Computed values

At the r2SCAN level, the Si-F pair (Si on Ru's site and F off-centre on a vacant Ru site) in Ru [P63/mmc] (96-site supercell, 2.38 Å apart, on lattice sites 2.65 Å apart, sharing no host neighbours, F beside 2 Ru) shows a shortest F-Ru interatomic distance of 2.12 Å and an off-center displacement of F of 0.75 Å.